Computed values

| Crystal | Symmetry | System | Functional | Remark | Result |
|---|---|---|---|---|---|
| tetragonal O₄S₃TeZr₄ | I4mm | - | r2SCAN+D3(BJ) | - | enthalpy of formation -2.7 eV atom⁻¹ |
| BaMo₃Te₃ | - | (0001)-oriented film, ~11 Å thick, outermost Ba replaced by Ca | DFT (r2SCAN) | - | work function φ 3.5 eV |
| (010)-oriented monoclinic AgBaBiTe₃ surface | P2₁/m | 9.0 Å thick film | HLE16 | - | E_vac − E_VBM 5.8 eV |
| orthorhombic Al₄CuNi₂Pt | Pmmm | substitutional iron on the nickel site (site 2 of 2), 1-in-8 replacement | GAM | - | mean density of states in a window of roughly ±0.4 eV centred on EF 0.359 states/eV per atom; spin polarization ratio near the Fermi energy -5.84 %; net μ_spin per cell 1.83 μ_B; largest atomic spin magnetic moment 1.880 μ_B |
| Hf2TiInC | P4/mmm | neutral Ti-on-In antisite, 30-atom cell | r2SCAN+D3(BJ)-ATM+SOC | - | mean density of states in a window of roughly ±0.4 eV centred on EF 0.640 states/eV per atom |
| Ag4Al5 | I4/mmm | (100) surface, 8.6 Å film | DFT (LDA) | - | work function φ 4.4 eV |
| AlC₃Nb₄ MAX phase | - | substitutional oxygen on the carbon site (site 1 of 2), doped with 16.7% oxygen | vdW-DF-cx | - | mean density of states in a window of roughly ±0.4 eV centred on EF 0.393 states/eV per atom |
| tetragonal Si₂Ta₂W | P4/mbm | neutral tantalum-site vacancy, pure-element reservoirs, 30-atom supercell | hybrid DFT (HSE06) | doubtful: it includes the strain energy of another functional's geometry | formation energy E_f 1.9 eV |
| Ti2Ir2In | P4/mbm | neutral Ti vacancy, 30-atom cell, from the pure elements | r2SCAN+SOC | doubtful: it includes the strain energy of another functional's geometry | formation energy E_f 3.8 eV |
| (11-20)-oriented hexagonal AlPt₂SiZn₄ surface | P-6m2 | 6.3 Å thick film | DFT-PBEsol | - | work function φ 4.8 eV |
| MnFeNi2 | Pmmm | - | DFT-PBEsol | not the ground state | net magnetization 1.2 μ_B/atom |
| tetragonal FeIr₆Mo | P4/mmm | substitutional tungsten on the molybdenum site, 1-in-4 replacement | DFT (r2SCAN) | not the ground state | substitution energy E_sub -0.1 eV |
| AsNi₃S | - | (010)-oriented film, thickness ≈ 13 Å, indices referred to the ordered cell, O substituted for the outermost S | hybrid DFT (HSE06) | - | work function φ 5.2 eV |
| tetragonal In₃LaPt | I4mm | substitutional tin on the indium site (9-fold site), 1-in-15 replacement | DFT (r2SCAN) | - | ⟨dNN⟩ at the dopant site 2.573 Å; volume change per atom 0.429 % |
| (100)-oriented monoclinic NbPd₈Ti₂ surface | C2/m | 13.2 Å thick film | r2SCAN+rVV10 | - | mean density of states in a window of roughly ±0.2 eV centred on EF 0.661 states/eV per atom |
| Ca3AuIn3Ge2 | P-62m | - | DFT-PBEsol | without LO-TO splitting | ω_max(Γ) 202 cm^-1 |